Simulation summary

According to r2SCAN shifted to the HSE06 gap, monoclinic Ba₂SrRhO₆ in No. 12 has a computed absorption onset energy minus bandgap of 0.29 eV, a direct absorption onset at α = 10 μm⁻¹ of 1.88 eV, an α_direct at λ = 589 nm of 34 per μm and a limiting efficiency of a 0.5-micrometre-thick solar cell based on the direct absorption spectrum of 23.9 %. According to r2SCAN, Cu2ZnSiTeSe3 in Cm has an electron density-of-states effective mass of 0.13 m₀, a conduction-band effective DOS at 300 K of 1.2e+18 cm⁻³, an energy distance from the lowest conduction band to the next of 0.94 eV, a hole effective mass of 0.52 m₀, a valence-band density-of-states effective mass of 0.95 m₀ and a VB effective density of states at 300 K of 2.3e+19 cm⁻³. According to r2SCAN, rhombohedral IrCu₃ in No. 166 has a computed energy gap including spin-orbit interaction of 0.00 eV. At the r2SCAN+rVV10 level, trigonal RbZnScCl₆ in No. 163 shows a ΔEf of -2.11 eV/atom.